Task: estimate the rev-vdW-DF2 result for Si2H6 adsorbed on Co/Si-terminated CoSi(100) precovered with 0.6 iPr-dad per nm² (1.56 nm² cell, iPr-dad: 1,4-diisopropyl-1,4-diazabutadiene) (remark: it may split as it lands).
Answer: shortest Si-Co distance (adsorbate Si, surface Co) 2.31 Å, shortest H-Co distance (adsorbate H, surface Co) 1.52 Å, longest Si-H bond length in the adsorbate 1.84 Å and r(Si–Si) within the adsorbate 2.42 Å